Calculated properties

Calculations on an O vacancy with one H 2.8 Å away (charge 0; as H on metal; the missing O was bonded to 2 In and 1 Ga; the metals nearest to the vacant site are Ga at 1.8 Å, Ga at 2.3 Å, In at 2.4 Å, Zn at 2.5 Å and In at 2.9 Å) in non-crystalline In–Ga–Zn oxide with [In]:[Ga]:[Zn] = 4:2:3 with HSE06 on r²SCAN geometries (remark: not checked against measurements; a learned potential made the glass; it may ionize in a larger cell; this form is never the stable one in HSE06) yield a standard deviation of the whole ESR pattern from In, Ga and H hyperfine splittings of 101.7 mT, a standard deviation of the whole ESR pattern from In, Ga and H hyperfine splittings (without the nucleus that adds most) of 18.1 mT and a participation ratio of the spin (as a share of a cell of about 170 atoms) of 0.027. Calculations on an O vacancy with one H 4.1 Å away (charge 0; as H on metal; the missing O was bonded to 2 In, 1 Ga and 1 Zn; the metals nearest to the vacant site are In at 1.9 Å, In at 2.1 Å, Zn at 2.2 Å, Ga at 3.3 Å and Ga at 3.4 Å) in amorphous InGaZnO4 with DFT (r2SCAN) (remark: not checked against measurements; a learned potential made the glass; it may ionize in a larger cell; this form is never the stable one in HSE06) yield a standard deviation of the whole ESR pattern from In, Ga and H hyperfine splittings of 369.3 mT, a standard deviation of the whole ESR pattern from In, Ga and H hyperfine splittings (without the nucleus that adds most) of 45.4 mT and a participation ratio of the spin (as a share of a cell of about 170 atoms) of 0.047.